Computed values

elemental silicon, Mn at a substitutional site, charge 0, spin 3/2, about C3v symmetry, nucleus: Mn with 4 Si at 2.42 to 2.48 Å, part of the defect and with the most spin / r²SCAN on HSE06 geometries (remark: not checked against measurements; may be spin-contaminated; rough, as it's sensitive to the k-mesh) / ⁵⁵Mn NQCC (eQV_zz/h): -68.3 MHz
monoclinic hafnium dioxide (space group #14), Mn substitutional on Hf, charge +2, spin 5/2, about C1 symmetry, nucleus: Mn with 6 O at 1.83 to 2.05 Å, part of the defect and with the most spin / HSE (remark: not checked against measurements) / ⁵⁵Mn NQCC (eQV_zz/h): 31.5 MHz / EFG asymmetry parameter η: 0.40